Simulation summary

hexagonal GaN, Ge-Cd pair (Ge_Ga–Cd_Ga), charge 0, atom: Ge with 4 N at 1.83 to 1.90 Å, part of the defect by PBEsol ΔSCF on r²SCAN geometries (remark: such values missed their lab check) → Ge 2p BE shift referenced to the germanium-on-gallium defect with charge +1 -0.51 eV
SiO₂/Si₀.₇₅Ge₀.₂₅(001) system with the in-plane lattice parameter fixed to that of Si, Ge atom (bonded to 3 Si at 2.39 to 2.47 Å; 2.1 Å from the defect's centre; 7.4 Å into the Si0.75Ge0.25 from the interface) at a Ge vacancy (charge -1; spin moment 1 μB; 6.3 Å into the Si0.75Ge0.25 from the interface) in a stack by r²SCAN ΔSCF on HSE06 geometries (remark: atoms' shifts narrowly missed their lab check; one small model of the interface; the alloy is an ordered stand-in; the mean of any spin-split line) → Ge 2p XPS chemical shift relative to the average binding energy inside defect-free Si₀.₇₅Ge₀.₂₅ -0.85 eV
SiO₂ on unstrained Si₀.₂₅Ge₀.₇₅(001), Ge atom (bonded to 1 F at 1.76 Å, 2 Si at 2.37 to 2.44 Å and 1 Ge at 2.47 Å; bonded to the added F; 1.5 Å into the Si0.25Ge0.75 from the interface) at a Ge dangling bond (backed by two Si and one Ge) with added F (charge 0; 0.6 Å into the Si0.25Ge0.75 from the interface) in a stack by PBEsol ΔSCF on HSE06 geometries (remark: atoms' shifts narrowly missed their lab check; one small model of the interface; the alloy is an ordered stand-in) → Ge 2p chemical shift relative to the same atom in the absence of the defect 0.55 eV, Ge 2p chemical shift due to initial-state effects, relative to the same atom in the defect-free system 0.35 eV, ΔE_B^final(Ge 2p), screening term only, vs. the same atom without the defect 0.20 eV
SiO₂-covered Ge(001), Ge atom (bonded to 1 P at 2.40 Å and 3 Ge at 2.45 to 2.48 Å; bonded to the added P; 2.0 Å into the Ge from the interface) at a Ge dangling bond (backed by two Ge and one O) with P in place of the Ge (charge 0; 0.6 Å into the Ge from the interface) in a stack by HSE06 ΔSCF (remark: atoms' shifts narrowly missed their lab check; one small model of the interface) → Ge 2p chemical shift relative to the same atom in the absence of the defect 0.10 eV
GeO₂-covered Ge(001), Ge atom (bonded to 4 Ge at 2.45 to 2.78 Å; 4.4 Å from the defect's centre; 5.2 Å into the Ge from the interface) at interstitial H (charge -1; 7.8 Å into the Ge from the interface) in a stack by PBEsol ΔSCF on HSE06 geometries (remark: atoms' shifts narrowly missed their lab check; one small model of the interface) → Ge 2p core-level binding-energy shift ΔE_B from the average peak position inside the pristine germanium -0.67 eV, Ge 2p initial-state shift with respect to the average binding energy in the interior of the germanium without the defect -0.63 eV, final-state component of the Ge 2p CLS (vs. defect-free Ge interior average) -0.04 eV
hexagonal La2O3 (P-3m1), Ge on La's site next to Zr on La's site, charge -2, atom: Ge with 3 O at 1.99 to 2.58 Å and 1 La at 3.19 Å, part of the defect by HSE06 ΔSCF on r²SCAN geometries (remark: such values missed their lab check) → Ge 2p BE shift referenced to the germanium-on-lanthanum defect with charge +1 -2.86 eV